Simulation summary

According to HSE, Cs2RbKCd4P4 (space group C2/m) has a mass per unit volume of 4.276 g/cm³, an average nearest-neighbor distance of 2.948 angstrom, a lattice parameter a of 23.34 angstrom, a unit-cell edge length b of 4.427 angstrom, a unit-cell parameter c of 7.669 angstrom and a lattice parameter β (conventional cell) of 109.1 degrees.
According to r²SCAN, tetragonal ordered Mg$_{2}$Si$_{0.5}$Ge$_{0.5}$ (space group P4/mmm) has a mass per unit volume of 2.578 g/cm³, an average nearest-neighbor distance of 2.744 angstrom, a mean Ge–neighbor distance (8 nearest neighbors) of 2.748 angstrom and a mean Si–neighbor distance (8 nearest neighbors) of 2.743 angstrom.
At the HSE level, monoclinic PtNa$_{2}$O$_{3}$ (space group C2/m) shows a mass per unit volume of 7.131 g/cm³, an average nearest-neighbor distance of 2.124 angstrom, a lattice parameter a of 5.419 angstrom, a unit-cell edge length b of 9.384 angstrom, a unit-cell parameter c of 5.603 angstrom and a lattice parameter β (conventional cell) of 109.1 degrees.
According to r2SCAN+rVV10, monoclinic NbTaPtTe$_{6}$ (space group Cm) has a mass per unit volume of 8.318 g/cm³, an average nearest-neighbor distance of 2.713 angstrom, a lattice parameter a of 13.72 angstrom, a unit-cell edge length b of 3.586 angstrom, a unit-cell parameter c of 11.27 angstrom and a lattice parameter β (conventional cell) of 117.3 degrees.
According to HSE, rhombohedral Ga$_{3}$AlMn$_{3}$YO$_{12}$ (space group R$\bar{3}$) (remark: not the ground state) has a mass per unit volume of 5.820 g/cm³, an average nearest-neighbor distance of 1.946 angstrom, a lattice parameter a of 10.31 angstrom, a unit-cell parameter c of 6.335 angstrom, a mean Al–neighbor distance (6 nearest neighbors) of 1.908 angstrom and a mean Ga–neighbor distance (6 nearest neighbors) of 1.963 angstrom.
At the r²SCAN level, monoclinic GaAlSeSTe (space group Cc) shows a mass per unit volume of 4.066 g/cm³, an average nearest-neighbor distance of 2.376 angstrom, a lattice parameter a of 10.24 angstrom, a unit-cell edge length b of 10.18 angstrom, a unit-cell parameter c of 7.227 angstrom and a lattice parameter β (conventional cell) of 133.3 degrees.
According to r2SCAN+D3(BJ), monoclinic ZrWMo$_{2}$S$_{6}$Te$_{2}$ (space group Cm) has a mass per unit volume of 6.072 g/cm³, an average nearest-neighbor distance of 2.478 angstrom, a lattice parameter a of 26.37 angstrom, a unit-cell edge length b of 3.347 angstrom, a unit-cell parameter c of 5.811 angstrom and a lattice parameter β (conventional cell) of 102.7 degrees.
At the HSE level, monoclinic Tl$_{3}$Rb$_{3}$Cl$_{2}$Br$_{4}$ (space group Cm) shows a mass per unit volume of 4.503 g/cm³, an average nearest-neighbor distance of 3.337 angstrom, a lattice parameter a of 24.85 angstrom, a unit-cell edge length b of 4.785 angstrom, a unit-cell parameter c of 8.285 angstrom and a lattice parameter β (conventional cell) of 109.4 degrees.
According to HSE, Rb2PbSnGeSe4 (space group Cm) has a mass per unit volume of 5.142 g/cm³, an average nearest-neighbor distance of 2.831 angstrom, a lattice parameter a of 17.71 angstrom, a unit-cell edge length b of 4.132 angstrom, a unit-cell parameter c of 8.822 angstrom and a lattice parameter β (conventional cell) of 117.7 degrees.
At the HSE level, Al5GaPAs2Sb3 (space group Cm) shows a mass per unit volume of 4.082 g/cm³, an average nearest-neighbor distance of 2.481 angstrom, a lattice parameter a of 13.79 angstrom, a unit-cell edge length b of 4.161 angstrom, a unit-cell parameter c of 11.76 angstrom and a lattice parameter β (conventional cell) of 115.2 degrees.
According to r²SCAN, hexagonal Zr$_{6}$BSb$_{2}$ (space group P$\bar{6}$2m) has a mass per unit volume of 7.166 g/cm³, an average nearest-neighbor distance of 2.795 angstrom, a lattice parameter a of 7.567 angstrom, a unit-cell parameter c of 3.746 angstrom and a mean Zr–neighbor distance (2 nearest neighbors) of 2.773 angstrom.
According to r²SCAN, YScIr6B (space group F-43m) has a mass per unit volume of 16.17 g/cm³, an average nearest-neighbor distance of 2.269 angstrom, a lattice parameter a of 8.108 angstrom, a mean Sc–neighbor distance (12 nearest neighbors) of 2.868 angstrom and a mean Y–neighbor distance (12 nearest neighbors) of 2.868 angstrom.
At the GGA-PBEsol level, tetragonal Cu$_{4}$GdYb (space group I$\bar{4}$m2) shows a mass per unit volume of 10.13 g/cm³, an average nearest-neighbor distance of 2.700 angstrom, a mean Yb–neighbor distance (16 nearest neighbors) of 3.043 angstrom and a mean Gd–neighbor distance (16 nearest neighbors) of 3.046 angstrom.
According to r²SCAN, CdZnSn2Sb4 (space group Ama2) has a mass per unit volume of 5.610 g/cm³, an average nearest-neighbor distance of 2.705 angstrom, a lattice parameter a of 9.079 angstrom, a unit-cell edge length b of 9.086 angstrom, a unit-cell parameter c of 12.95 angstrom and a mean Cd–neighbor distance (4 nearest neighbors) of 2.772 angstrom.
According to r2SCAN+rVV10, triclinic PtTeSeS$_{3}$ (space group P$\bar{1}$) has a mass per unit volume of 6.099 g/cm³, an average nearest-neighbor distance of 2.471 angstrom, a lattice parameter a of 6.139 angstrom, a unit-cell edge length b of 7.370 angstrom, a unit-cell parameter c of 7.376 angstrom and a mean Se–neighbor distance (3 nearest neighbors) of 2.621 angstrom.
According to GGA-PBEsol, monoclinic Hg$_{3}$MgSTe$_{3}$ (space group Pm) has a mass per unit volume of 6.815 g/cm³, an average nearest-neighbor distance of 2.661 angstrom, a lattice parameter a of 7.705 angstrom, a unit-cell edge length b of 4.495 angstrom, a unit-cell parameter c of 7.737 angstrom and a lattice parameter β (conventional cell) of 108.9 degrees.